compound, case, functional, remark, "solute segregation energy, referenced to a substitutional site in bulk Al₃Sc (negative values favour segregation) [eV]"
S substituting for Al at the Σ5 (210)[001] symmetric tilt grain boundary in L12 Al3Sc, "substituting on the most compressed Al site, one solute atom per 1.12 nm²", r2SCAN, not checked against measurements, 0.02